## Cr3Fe3SiAs2 [P-62m]
DFT-r2SCAN results
plasma frequency: 1.60 eV
rms Fermi velocity: 1.49 ×10⁵ m/s
resistivity times mean free path: 31.3 ×10⁻¹⁶ Ω m²
lowest plasma frequency: 1.55 eV
highest plasma frequency: 1.62 eV
resistivity times mean free path along best axis: 30.7 ×10⁻¹⁶ Ω m²

## HfCoAs2 [P4/nmm]
DFT-r2SCAN results
plasma frequency: 4.82 eV
rms Fermi velocity: 6.73 ×10⁵ m/s
resistivity times mean free path: 15.5 ×10⁻¹⁶ Ω m²
lowest plasma frequency: 3.48 eV
highest plasma frequency: 5.37 eV
resistivity times mean free path along best axis: 12.9 ×10⁻¹⁶ Ω m²

## Ag5Cl5F2 [C2/m]
DFT-r2SCAN results
plasma frequency: 1.69 eV
rms Fermi velocity: 2.54 ×10⁵ m/s
resistivity times mean free path: 48.9 ×10⁻¹⁶ Ω m²
lowest plasma frequency: 0.05 eV
highest plasma frequency: 2.89 eV
resistivity times mean free path along best axis: 17.6 ×10⁻¹⁶ Ω m²

## Ti6ZnSb2 [P-62m]
DFT-r2SCAN results
plasma frequency: 2.29 eV
rms Fermi velocity: 2.37 ×10⁵ m/s
resistivity times mean free path: 23.0 ×10⁻¹⁶ Ω m²
lowest plasma frequency: 1.34 eV
highest plasma frequency: 3.49 eV
resistivity times mean free path along best axis: 9.92 ×10⁻¹⁶ Ω m²